First-principles data

| Compound | Case | Method | Remark | Binding energy to a neighbouring Ti vacancy (positive if they attract) [eV] |
|---|---|---|---|---|
| Zn on Ti's site in amorphous Ti47N33O20 | mean over sites | r²SCAN | not checked against measurements; a learned potential made the glass; only 1 site gave a value; sites were chosen for an easy hop of the host's atom | -0.11 |